Simulation summary

With r²SCAN+rVV10, we obtain for V_As (q = 0) (site 1 of 5) in Ga4Al2As5Sb (P1, No. 1) (24-atom supercell, elemental reference states) (remark: doubtful: it includes the strain energy of another functional's geometry) an E_form of 3.24 eV. With optB88-vdW, we obtain for a nanosheet of hafnium zirconium tin selenide HfZrSnSe6 (R3, No. 146) (1-layer slab) an electron affinity of 5.90 eV.